DFT results

Q: What does r2SCAN+rVV10 give for a full inhibitor layer of benzaldehyde (bound by benzaldehyde + H* → C7H7O*) on a-Si$_{3}$N$_{4}$ with 4.3 NH$_{2}$/nm² and 4.3 NH/nm² (surface cell area 1.16 nm², 4.3 molecules nm⁻²) (remark: one patch of a glass that a learned potential made; the slab has a lower form; this layer may not form)?
A: The average length of the C–N bonds anchoring the molecules to the surface is 1.44 Å, the average Bader partial charge of the largest surface-bound fragment of a molecule is 0.34 e and the change in cell dipole moment relative to the uninhibited surface, positive with the positive end outward is -0.15 e Å.